Compound	Symmetry	Functional	Result	expt.
intermetallic Mn2Co3CuNi2	Fmmm	PBEsol	crystal density 9.142 g/cm³; average distance from each atom to its closest neighbor 2.447 angstrom; lattice constant a 6.860 angstrom; cell parameter along the b axis 6.983 angstrom; lattice parameter c 7.092 angstrom; average distance between Co and its 12 nearest neighbours 2.467 angstrom	-
ZnCdO4	P21/c	PBEsol	crystal density 6.090 g/cm³; average distance from each atom to its closest neighbor 1.721 angstrom; lattice constant a 5.083 angstrom; cell parameter along the b axis 5.092 angstrom; lattice parameter c 5.095 angstrom; lattice parameter β (conventional cell) 91.03 deg	-
CsNaLaRuO6	F-43m	r2SCAN	crystal density 5.232 g/cm³; average distance from each atom to its closest neighbor 2.164 angstrom; average distance between Cs and its 12 nearest neighbours 3.033 angstrom; average distance between Na and its 12 nearest neighbours 3.033 angstrom	-
ordered SnZr0.5Ti0.5S2Se2	P-1	r²SCAN+D3(BJ)	crystal density 4.790 g/cm³; average distance from each atom to its closest neighbor 2.552 angstrom; lattice constant a 7.090 angstrom; cell parameter along the b axis 7.094 angstrom; lattice parameter c 7.314 angstrom; average distance between Zr and its 6 nearest neighbours 2.642 angstrom	-
Ag2Co2TeO6	C2/m	r2SCAN	crystal density 6.074 g/cm³; average distance from each atom to its closest neighbor 1.994 angstrom; lattice constant a 5.328 angstrom; cell parameter along the b axis 9.176 angstrom; lattice parameter c 6.323 angstrom; lattice parameter β (conventional cell) 99.74 deg	-
Ag4Hg2Sn2Se3STe4	Cm	PBEsol	crystal density 6.489 g/cm³; average distance from each atom to its closest neighbor 2.610 angstrom; lattice constant a 12.32 angstrom; cell parameter along the b axis 8.886 angstrom; lattice parameter c 8.648 angstrom; lattice parameter β (conventional cell) 90.08 deg	-
intermetallic TaTi2Fe	Ama2	r2SCAN	crystal density 9.073 g/cm³; average distance from each atom to its closest neighbor 2.498 angstrom; lattice constant a 5.034 angstrom; cell parameter along the b axis 6.667 angstrom; lattice parameter c 7.253 angstrom; average distance between Ta and its 14 nearest neighbours 2.884 angstrom	-
Y6Cu6TeSe2	P-62m	r2SCAN	crystal density 6.035 g/cm³; average distance from each atom to its closest neighbor 2.732 angstrom; lattice constant a 7.049 angstrom; lattice parameter c 7.674 angstrom; average distance between Te and its 6 nearest neighbours 3.127 angstrom; average distance between Se and its 6 nearest neighbours 3.043 angstrom	-
AgAuIn4	I422	PBEsol	crystal density 9.752 g/cm³; average distance from each atom to its closest neighbor 2.901 angstrom; average distance between Ag and its 10 nearest neighbours 2.913 angstrom; average distance between Au and its 10 nearest neighbours 2.913 angstrom	-
In3Al2B3P8	P222	r2SCAN	crystal density 3.800 g/cm³; average distance from each atom to its closest neighbor 2.177 angstrom; lattice constant a 5.218 angstrom; cell parameter along the b axis 5.261 angstrom; lattice parameter c 10.80 angstrom; average distance between In and its 4 nearest neighbours 2.481 angstrom	-
Sr2WO5	C2	r2SCAN	crystal density 5.232 g/cm³; average distance from each atom to its closest neighbor 2.008 angstrom; lattice constant a 10.83 angstrom; cell parameter along the b axis 4.592 angstrom; lattice parameter c 6.684 angstrom; lattice parameter β (conventional cell) 123.0 deg	-
In6CPN	P-1	r2SCAN	crystal density 7.032 g/cm³; average distance from each atom to its closest neighbor 2.395 angstrom; lattice constant a 6.291 angstrom; cell parameter along the b axis 7.268 angstrom; lattice parameter c 8.071 angstrom; average distance between N and its 6 nearest neighbours 2.450 angstrom	-
intermetallic LaYAlGa	I-4m2	r2SCAN	crystal density 5.359 g/cm³; average distance from each atom to its closest neighbor 3.196 angstrom; average distance between Al and its 8 nearest neighbours 3.196 angstrom; average distance between Ga and its 8 nearest neighbours 3.196 angstrom	-
HfTi3V2Ta4C10	Pm	r2SCAN	crystal density 9.985 g/cm³; average distance from each atom to its closest neighbor 2.171 angstrom; lattice constant a 5.376 angstrom; cell parameter along the b axis 3.110 angstrom; lattice parameter c 12.74 angstrom; lattice parameter β (conventional cell) 98.06 deg	-
Cu2Al4AsPSe4	C222	r2SCAN	crystal density 4.207 g/cm³; average distance from each atom to its closest neighbor 2.396 angstrom; lattice constant a 5.548 angstrom; cell parameter along the b axis 16.84 angstrom; lattice parameter c 5.549 angstrom; average distance between As and its 4 nearest neighbours 2.434 angstrom	-
In2Ga2Al2N3AsP2	P1	r2SCAN	crystal density 4.900 g/cm³; average distance from each atom to its closest neighbor 2.109 angstrom; lattice constant a 6.245 angstrom; cell parameter along the b axis 6.254 angstrom; lattice parameter c 6.985 angstrom; average nearest-neighbor distance for gallium atoms 1.977 angstrom	-
silver metasilicate	Pmmn	r2SCAN	crystal density 6.300 g/cm³; average distance from each atom to its closest neighbor 1.833 angstrom; lattice constant a 2.905 angstrom; cell parameter along the b axis 10.85 angstrom; lattice parameter c 4.882 angstrom; average distance between Si and its 3 nearest neighbours 1.641 angstrom	Ag2SiO3 (orthorhombic, P212121): density 6070 kg/m³, or 6.07 g/cm³
ordered MgTe0.75S0.25	Cm	HSE06	crystal density 3.481 g/cm³; average distance from each atom to its closest neighbor 2.627 angstrom; lattice constant a 16.29 angstrom; cell parameter along the b axis 4.436 angstrom; lattice parameter c 7.662 angstrom; lattice parameter β (conventional cell) 118.0 deg	-
intermetallic Ni8Au3	C2/m	PBEsol	crystal density 13.08 g/cm³; average distance from each atom to its closest neighbor 2.464 angstrom; lattice constant a 8.077 angstrom; cell parameter along the b axis 3.700 angstrom; lattice parameter c 9.343 angstrom; lattice parameter β (conventional cell) 105.4 deg	-
La6As2SbBiP2	C2/m	r2SCAN	crystal density 6.089 g/cm³; average distance from each atom to its closest neighbor 3.052 angstrom; lattice constant a 19.35 angstrom; cell parameter along the b axis 4.463 angstrom; lattice parameter c 8.928 angstrom; lattice parameter β (conventional cell) 103.3 deg	-
intermetallic V6NiPt3	Amm2	r2SCAN	crystal density 11.64 g/cm³; average distance from each atom to its closest neighbor 2.631 angstrom; lattice constant a 3.725 angstrom; cell parameter along the b axis 3.717 angstrom; lattice parameter c 19.57 angstrom; average distance between Ni and its 12 nearest neighbours 2.649 angstrom	-
intermetallic Y3ScPt4Ag4	Cm	r2SCAN	crystal density 10.64 g/cm³; average distance from each atom to its closest neighbor 2.806 angstrom; lattice constant a 9.046 angstrom; cell parameter along the b axis 11.12 angstrom; lattice parameter c 5.245 angstrom; lattice parameter β (conventional cell) 115.6 deg	-
intermetallic Ca2Cu	Pnma	r2SCAN	crystal density 2.599 g/cm³; average distance from each atom to its closest neighbor 2.828 angstrom; lattice constant a 6.076 angstrom; cell parameter along the b axis 4.172 angstrom; lattice parameter c 14.49 angstrom; average distance between Cu and its 2 nearest neighbours 2.476 angstrom	-
Sr8S2TeSe5	Immm	HSE06	crystal density 4.341 g/cm³; average distance from each atom to its closest neighbor 3.093 angstrom; lattice constant a 8.858 angstrom; cell parameter along the b axis 8.869 angstrom; lattice parameter c 12.54 angstrom; average distance between Se and its 6 nearest neighbours 3.142 angstrom	-
ZrSnS4	Cm	r²SCAN+D3(BJ)	crystal density 4.046 g/cm³; average distance from each atom to its closest neighbor 2.553 angstrom; lattice constant a 24.54 angstrom; cell parameter along the b axis 3.654 angstrom; lattice parameter c 6.413 angstrom; lattice parameter β (conventional cell) 105.1 deg	-
Pb2Sn2SeTe2S	Pm	PBEsol	crystal density 7.201 g/cm³; average distance from each atom to its closest neighbor 2.959 angstrom; lattice constant a 7.537 angstrom; cell parameter along the b axis 4.346 angstrom; lattice parameter c 14.55 angstrom; lattice parameter β (conventional cell) 99.92 deg	-
lanthanum bismuth indium oxide (LaBi3In4O12)	Pm	r2SCAN	crystal density 8.476 g/cm³; average distance from each atom to its closest neighbor 2.189 angstrom; lattice constant a 5.634 angstrom; cell parameter along the b axis 8.179 angstrom; lattice parameter c 6.026 angstrom; lattice parameter β (conventional cell) 90.70 deg	-
cesium hexafluorostannate	P-3m1	PBEsol	crystal density 4.831 g/cm³; average distance from each atom to its closest neighbor 2.238 angstrom; lattice constant a 6.284 angstrom; lattice parameter c 5.010 angstrom; average distance between Cs and its 12 nearest neighbours 3.180 angstrom	-
intermetallic Pd2Pt8Ag	C2/m	r2SCAN	crystal density 18.48 g/cm³; average distance from each atom to its closest neighbor 2.757 angstrom; lattice constant a 14.31 angstrom; cell parameter along the b axis 3.918 angstrom; lattice parameter c 6.243 angstrom; lattice parameter β (conventional cell) 104.9 deg	-
ordered Cd0.6Zn0.4Se0.2Te0.5S0.3	Pm	PBEsol	crystal density 5.519 g/cm³; average distance from each atom to its closest neighbor 2.531 angstrom; lattice constant a 7.361 angstrom; cell parameter along the b axis 4.269 angstrom; lattice parameter c 17.66 angstrom; lattice parameter β (conventional cell) 97.71 deg	-
intermetallic Ir5RhSn8	P1	PBEsol	crystal density 12.09 g/cm³; average distance from each atom to its closest neighbor 2.661 angstrom; lattice constant a 6.583 angstrom; cell parameter along the b axis 6.913 angstrom; lattice parameter c 6.918 angstrom; average distance between Rh and its 8 nearest neighbours 2.748 angstrom	-
magnesium hafnium titanium oxide (MgHfTiO5)	Cmc2_1	r2SCAN	crystal density 5.611 g/cm³; average distance from each atom to its closest neighbor 1.944 angstrom; lattice constant a 3.862 angstrom; cell parameter along the b axis 9.996 angstrom; lattice parameter c 10.14 angstrom; average distance between Ti and its 6 nearest neighbours 1.995 angstrom	-